Calculated properties

With HSE06 hybrid DFT, we obtain for interstitial O in a-InGaZnO₄ at a reduced density of 5.24 g/cm³ (at a site where it rests at charge 0 as a peroxide ion, with O bonded to Ga at 1.93 Å, Zn at 2.25 Å, In at 2.48 Å, and O bonded to Zn at 2.11 Å, In at 2.15 Å, Zn at 2.38 Å, Fermi level at the conduction band minimum, against ½O2) (remark: a learned potential made the glass; not checked against measurements, and a related check on crystals missed; one site in one model; includes a lasting rearrangement of the glass) a formation energy (charge -2) of -1.83 eV.